{"formula": "MoRuGe2", "sg": "P21", "xc": "LAK", "remark": "doubtful: it includes the strain energy of another functional's geometry", "alloy formation enthalpy from the P213 parent compounds RuGe and MoGe [meV/atom]": 35.87}
{"formula": "MoRu3Ge4", "sg": "R3", "xc": "LAK", "remark": "doubtful: it includes the strain energy of another functional's geometry", "alloy formation enthalpy from the P213 parent compounds RuGe and MoGe [meV/atom]": 36.76}